{"compound": "PuNiC2(0 1 0)", "space_group": "Amm2", "system": "film thickness 6.8 Å", "method": "DFT-PBEsol", "density of electronic states g(E) within roughly 0.2 eV on either side of the Fermi level [states/eV per atom]": 1.900, "degree of spin polarisation around E_F [%]": 79.67, "largest atomic spin magnetic moment [Bohr magnetons]": 4.627}
{"compound": "VMo4", "space_group": "C2/m", "system": "(100) surface, 18.9 Å film", "method": "hybrid DFT (HSE06)", "density of electronic states g(E) within roughly 0.2 eV on either side of the Fermi level [states/eV per atom]": 0.478}
{"compound": "LaScPd2", "space_group": "P4/mmm", "system": "(110) surface, 7.2 Å film", "method": "DFT (r2SCAN)", "density of electronic states g(E) within roughly 0.2 eV on either side of the Fermi level [states/eV per atom]": 0.692}
{"compound": "FePt2Au(11-20)", "space_group": "R-3m", "system": "film thickness 8.3 Å", "method": "DFT-PBEsol", "density of electronic states g(E) within roughly 0.2 eV on either side of the Fermi level [states/eV per atom]": 0.747, "degree of spin polarisation around E_F [%]": -39.47, "largest atomic spin magnetic moment [Bohr magnetons]": 3.133}
{"compound": "SrRhCoSi2", "space_group": "I-4m2", "method": "HISS", "density of electronic states g(E) within roughly 0.2 eV on either side of the Fermi level [states/eV per atom]": 0.202}
{"compound": "NbMo6", "space_group": "R-3", "system": "(10-10) surface, 10.2 Å film", "method": "HSE12s", "density of electronic states g(E) within roughly 0.2 eV on either side of the Fermi level [states/eV per atom]": 0.598}
{"compound": "Au8Zn2Sn(1 0 0)", "space_group": "C2/m", "system": "film thickness 14.1 Å", "method": "DFT (r2SCAN)", "density of electronic states g(E) within roughly 0.2 eV on either side of the Fermi level [states/eV per atom]": 0.278}
{"compound": "CoAgAl2(1 1 0)", "space_group": "Fm-3m", "system": "film thickness 4.2 Å", "method": "DFT (r2SCAN)", "density of electronic states g(E) within roughly 0.2 eV on either side of the Fermi level [states/eV per atom]": 0.754}
{"compound": "MgGa2", "system": "(0001)-cut slab, thickness ~10 Å, Sn replacing the outermost Ga atoms", "method": "TASK", "density of electronic states g(E) within roughly 0.2 eV on either side of the Fermi level [states/eV per atom]": 0.244}
{"compound": "IrAg2CuAl4(11-20)", "space_group": "P3m1", "system": "film thickness 4.2 Å", "method": "DFT (r2SCAN)", "density of electronic states g(E) within roughly 0.2 eV on either side of the Fermi level [states/eV per atom]": 0.491}
{"compound": "Y2PtTe(11-20)", "space_group": "R-3m", "system": "film thickness 10.2 Å", "method": "DFT-PBEsol", "density of electronic states g(E) within roughly 0.2 eV on either side of the Fermi level [states/eV per atom]": 0.561}
{"compound": "InSn5(0 1 0)", "space_group": "Cmmm", "system": "film thickness 14.4 Å", "method": "BEEF-vdW", "remark": "doubtful", "density of electronic states g(E) within roughly 0.2 eV on either side of the Fermi level [states/eV per atom]": 0.504}
{"compound": "Nb2W8Mo(0 0 1)", "space_group": "C2/m", "system": "film thickness 6.8 Å", "method": "hybrid DFT (HSE06)", "density of electronic states g(E) within roughly 0.2 eV on either side of the Fermi level [states/eV per atom]": 0.720}
{"compound": "Rh2CoSe6", "space_group": "C2/m", "method": "HISS", "density of electronic states g(E) within roughly 0.2 eV on either side of the Fermi level [states/eV per atom]": 0.175}
{"compound": "Pt5Cu(1 1 0)", "space_group": "P4/mmm", "system": "film thickness 3.9 Å", "method": "r2SCAN+SOC", "remark": "doubtful", "density of electronic states g(E) within roughly 0.2 eV on either side of the Fermi level [states/eV per atom]": 1.243}
{"compound": "WRu5", "space_group": "P-62m", "system": "(10-10) surface, 16.3 Å film", "method": "HSE12s", "density of electronic states g(E) within roughly 0.2 eV on either side of the Fermi level [states/eV per atom]": 0.786}
{"compound": "L10 PdCd(1 1 0)", "system": "film thickness 10.6 Å", "method": "mBEEF", "density of electronic states g(E) within roughly 0.2 eV on either side of the Fermi level [states/eV per atom]": 0.317}
{"compound": "TaGa2Al", "system": "(100)-cut slab, ~11 Å thick ({110} of the parent tetragonal lattice), outermost Al replaced by Sn", "method": "DFT-PBEsol", "density of electronic states g(E) within roughly 0.2 eV on either side of the Fermi level [states/eV per atom]": 0.411}
{"compound": "RhTeS2(11-20)", "space_group": "R-3m", "system": "film thickness 3.5 Å", "method": "DFT (r2SCAN)", "remark": "doubtful", "density of electronic states g(E) within roughly 0.2 eV on either side of the Fermi level [states/eV per atom]": 0.501}
{"compound": "SrPt2ZnGe(1 0 0)", "space_group": "I-4m2", "system": "film thickness 10.8 Å", "method": "HISS", "density of electronic states g(E) within roughly 0.2 eV on either side of the Fermi level [states/eV per atom]": 0.351}
{"compound": "LuAu3(1 0 0)", "space_group": "Pmmn", "system": "film thickness 4.9 Å", "method": "DFT (r2SCAN)", "density of electronic states g(E) within roughly 0.2 eV on either side of the Fermi level [states/eV per atom]": 0.314}
{"compound": "HfTa6Mo2(0 0 1)", "space_group": "C2/m", "system": "film thickness 9.4 Å", "method": "SCAN+rVV10", "density of electronic states g(E) within roughly 0.2 eV on either side of the Fermi level [states/eV per atom]": 0.871}
{"compound": "In2AsSb", "space_group": "P4/nmm", "method": "DFT-PBEsol", "remark": "doubtful", "density of electronic states g(E) within roughly 0.2 eV on either side of the Fermi level [states/eV per atom]": 0.358}
{"compound": "SrY4In5", "space_group": "P4/mmm", "system": "(110) surface, 8.0 Å film", "method": "DFT (r2SCAN)", "density of electronic states g(E) within roughly 0.2 eV on either side of the Fermi level [states/eV per atom]": 0.821}